Simulation summary

Calculations on SOCl₂(ads) on clean Ru(0001) (coverage 0.99 per nm², reacted: split into SO (on Ru) and 2 × Cl (on Ru), 2 S-Cl bonds opened) with r²SCAN+rVV10 yield a length of the shortest adsorbate-to-surface Cl-Ru bond of 2.45 Å, a length of the shortest adsorbate-to-surface S-Ru bond of 2.31 Å and a length of the shortest adsorbate-to-surface O-Ru bond of 2.05 Å.
With r²SCAN+rVV10, we obtain for GeCl₄ on unpassivated RuAl(110) (coverage 1.00 per nm², reacted: split into GeCl (on Ru) and 3 × Cl (on Al and Ru), 3 Ge-Cl bonds opened) a length of the shortest adsorbate-to-surface Cl-Ru bond of 2.41 Å, a length of the shortest adsorbate-to-surface Cl-Al bond of 2.40 Å and a length of the shortest adsorbate-to-surface Ge-Ru bond of 2.30 Å.